r2SCAN+rVV10//rev-vdW-DF2 gives SiH3CH3* dissociation to SiH2CH3* + H* on the (111) face of Si-terminated NiSi2 carrying 5.2 CH3 per nm² (A = 1.15 nm²) (remark: the same calculation in rev-vdW-DF2 missed its lab check on clean surfaces' barriers) an activation barrier from the adsorbed reactant of 0.81 eV, a reverse activation barrier from the separately adsorbed products of 1.49 eV, an energy of the transition state relative to the gas-phase reactant of 0.52 eV and an energy of the transition state less that on the clean surface, both relative to the gas of 0.12 eV.

rev-vdW-DF2 predicts that the elementary step CCCHCO* + * → CHCC* + CO* on Rh(100) (remark: this method missed its lab check) has an activation barrier from the adsorbed reactant of 0.50 eV.

RPBE//rev-vdW-DF2 predicts that the reaction Ru(chd)(CO)3* → Ru(cyclo[CH2CHCHCHCHCH])(CO)3* + H* on Ru(0001) precovered with 3.8 CO per nm² (1.59 nm² cell, chd: 1,3-cyclohexadiene) has an activation barrier from the adsorbed reactant of 1.34 eV and an energy of the transition state relative to the gas-phase reactant of 0.53 eV.

rev-vdW-DF2 gives the reaction N2H4* → NH2NH* + H* on Pt(111) (remark: this method missed its lab check) an activation barrier from the adsorbed reactant of 0.79 eV and an energy of the transition state relative to the gas-phase reactant of -0.75 eV.

optB88-vdW//rev-vdW-DF2 predicts that the reaction SiH3CH3* → CH3* + SiH3* on Si-terminated PtSi(011) (axes b < a < c) precovered with 3.8 CH3 per nm² (A = 1.58 nm²) (remark: the same calculation in rev-vdW-DF2 missed its lab check on clean surfaces' barriers) has an activation barrier from the adsorbed reactant of 1.40 eV, a reverse activation barrier from the separately adsorbed products of 2.58 eV and an energy of the transition state relative to the gas-phase reactant of 0.97 eV.

r2SCAN+rVV10//rev-vdW-DF2 predicts that SiH2OCH(CH3)2(ads) → CH3CH(CH3)O(ads) + SiH2(ads) on C54-TiSi2(131), Si/Ti-terminated, Miller indices referred to axes a < b < c (remark: the same calculation in rev-vdW-DF2 missed its lab check) has an activation barrier from the adsorbed reactant of 0.27 eV.

rev-vdW-DF2 gives the reaction SiH3N(CH3)2* → N(CH3)2* + SiH3* on Si-terminated Mo3Si(110) precovered with 16.3 O per nm² (1.35 nm² cell) (remark: this method missed its lab check on clean surfaces' barriers; the surface itself rearranges; the layer rearranges into a lower form than its reference; it may split as it lands; the barrier may be too high, as the path starts above the reactants' lowest state; counts from the reactant's rearranged layer; the top may be too high, as its layer is in a higher form than the reactant's; the search may have missed a lower arrangement of the layer; may include a further rebuilding of the surface) an activation barrier from the adsorbed reactant of 2.42 eV.

rev-vdW-DF2 gives Si2H6* → SiH3SiH2* + H* on Mo(321) precovered with 6.3 I/nm² (A = 1.11 nm²) (remark: this method missed its lab check on clean surfaces' barriers; the layer rearranges into a higher form than its reference, and a lower one may exist; an adsorbate has partly split; an adsorbed state may be short-lived; it may split as it lands; the saddle is mainly another motion than the bond's breaking) an activation barrier from the adsorbed reactant of 0.15 eV.

RPBE//rev-vdW-DF2 gives the reaction Al(N(CH3)2)Cl* → AlCl* + N(CH3)2* on Al/Cu-terminated θ-CuAl2(101) an activation barrier from the adsorbed reactant of 0.53 eV.

RPBE//rev-vdW-DF2 predicts that the elementary step Hf(NH3)Cl3* → Hf(NH3)Cl2* + Cl* at the Hf/N-terminated (100) surface of HfN has an activation barrier from the adsorbed reactant of 0.37 eV.

r2SCAN+rVV10//rev-vdW-DF2 predicts that the reaction Ir(MeCp)(chd)* → Ir(MeCp)* + chd* on Ir(111) precovered with 5.6 CO per nm² (1.61 nm² cell, chd: 1,3-cyclohexadiene) (remark: the same calculation in rev-vdW-DF2 missed its lab check on clean surfaces' barriers; includes a transfer of charge that depends on the cell, and is probably overstated; DFT didn't follow the whole path) has an activation barrier from the adsorbed reactant of 0.61 eV.

optB88-vdW//rev-vdW-DF2 gives CH3CH* → CH2CH* + H* on Si-terminated HfSi(210) (b < c < a) (remark: the same calculation in rev-vdW-DF2 missed its lab check) an activation barrier from the adsorbed reactant of 0.82 eV.

RPBE//rev-vdW-DF2 gives the reaction Al(C2H5)3* → Al(C2H5)2* + C2H5* on Al/Ni-terminated NiAl(110) precovered with 3.0 Me-amd per nm² (1.64 nm² cell, Me-amd: N,N'-dimethylacetamidinate) (remark: the barrier may be too high, as the path starts above the reactants' lowest state; the reactant is unbound in this method, so this means little) an activation barrier from the adsorbed reactant of 4.67 eV.

rev-vdW-DF2 predicts that Co(CH2CHCH2)(CO)3* dissociation to Co(CH2CHCH)(CO)3* and H* on the Co/Si-terminated CoSi(100) surface at a preadsorbed N(CH3)2 coverage of 2.6 nm⁻² (A = 1.56 nm²) (remark: this method missed its lab check on clean surfaces' barriers; an adsorbed state may be short-lived) has an activation barrier from the adsorbed reactant of 0.34 eV.

RPBE//rev-vdW-DF2 predicts that Si2Cl6* dissociation to 2 SiCl3* on NiSi(111) (mixed Ni/Si termination) with a PF3 coverage of 2.6 nm⁻² (A = 1.16 nm²) (remark: only an estimate, as no saddle converged; further bonds break past the saddle; the reactant is unbound in this method, so this means little) has an activation barrier from the adsorbed reactant of 3.13 eV.

r2SCAN+rVV10//rev-vdW-DF2 gives NH2* → NH* + H* on a RuSi(110) slab (CsCl type, Ru/Si-terminated) with a preadsorbed Si coverage of 14.4 nm⁻² (A = 0.97 nm²) (remark: the same calculation in rev-vdW-DF2 missed its lab check on clean surfaces' barriers; the surface itself rearranges) an activation barrier from the adsorbed reactant of 0.48 eV and a reverse activation barrier from the separately adsorbed products of 0.86 eV.

rev-vdW-DF2 predicts that the reaction AlH2Cl* → AlH2* + Cl* on Al-terminated D023-ZrAl3(110) (remark: this method missed its lab check) has an activation barrier from the adsorbed reactant of 0.31 eV and an energy of the transition state relative to the gas-phase reactant of -1.84 eV.

rev-vdW-DF2 gives the surface reaction Al(CH3)2I* → Al(CH3)I* + CH3* on η2 CuAl(001) (Al/Cu termination, b < c < a setting) (remark: this method missed its lab check) an activation barrier from the adsorbed reactant of 0.20 eV and an energy of the transition state relative to the gas-phase reactant of -1.54 eV.

RPBE//rev-vdW-DF2 predicts that the reaction Mo((CH3)3CN)2(N(CH3)2)2* → Mo((CH3)3CN)2(N(CH3)2)* + N(CH3)2* on Mo/Si-terminated tetragonal MoSi2(110) (remark: only an estimate, as no saddle converged; the reactant is unbound in this method, so this means little) has an activation barrier from the adsorbed reactant of 0.29 eV.

rev-vdW-DF2 predicts that the dissociation of adsorbed WCl6 into adsorbed WCl5 and Cl on W-covered, Si-terminated tetragonal WSi2(112) (18.5 W nm⁻²) (A = 1.24 nm²) (remark: this method missed its lab check on clean surfaces' barriers; an adsorbed state may be short-lived; it may split as it lands; the layer is metastable; only an estimate, as no saddle converged) has an activation barrier from the adsorbed reactant of 0.03 eV and a reverse activation barrier from the separately adsorbed products of 4.83 eV.

r2SCAN+rVV10//rev-vdW-DF2 gives the CHOH* → CH* + OH* step on the ScSi(010) slab with Sc and Si in its terminating layer (bulk axis order c < a < b) (remark: the same calculation in rev-vdW-DF2 missed its lab check) an activation barrier from the adsorbed reactant of 0.13 eV.

optB88-vdW//rev-vdW-DF2 gives the H-transfer step from adsorbed PH2 to the Cu(111) surface, PH2* → PH* + H* (remark: the same calculation in rev-vdW-DF2 missed its lab check) an activation barrier from the adsorbed reactant of 0.62 eV.